PBEsol run on TiTa₂NbC₂ (Pm) finished: lowest ω_opt(Γ) (< 0 if imaginary) = 123.5 cm-1